Simulation summary

r2SCAN + SOC predicts that holes in WO2F2 (Pmc21) has a Seebeck coefficient α for a doping density of 1e+18/cm³ at 600 K of 686 μV/K, a Seebeck coefficient α for a doping density of 1e+19/cm³ at 600 K of 488 μV/K, a Seebeck coefficient α for a doping density of 1e+20/cm³ at 600 K of 290 μV/K and a Seebeck coefficient α for a doping density of 1e+21/cm³ at 600 K of 97 μV/K.
r²SCAN predicts that ordered CuGa₀.₅Al₀.₅Se₂ (No. 82) (600 K) has a median mean free path of heat carriers of 97 nm, a median velocity of the phonons responsible for heat conduction of 2.5 km/s and a τ_median of heat-conducting phonons of 33 ps.
r²SCAN gives AlBaF₅ (No. 19) (remark: signs depend on the cell's orientation) an electro-optic coefficient r52 of 0.70 pm/V, an electro-optic coefficient r41 of 0.61 pm/V and an electro-optic coefficient r63 of 0.35 pm/V.
r2SCAN + SOC predicts that Al₂GaCu₃Se₆ (No. 5) (remark: The undoped crystal's own electrons and holes change the coefficient by 10 μV/K or more up to 10¹⁸ per cm³ at 900 K, and the second set's often at heavier doping and lower temperature too. Those values hang on the gap, and on giving electrons and holes the same relaxation time. r2SCAN usually makes a gap too narrow. HSE06 gives these bands a gap of 1.87 eV) has a σ/τ at zero doping and T = 600 K of 9.2e-05 ×10¹⁸ per Ω m s and a σ/τ at zero doping and T = 900 K of 0.0068 ×10¹⁸ per Ω m s.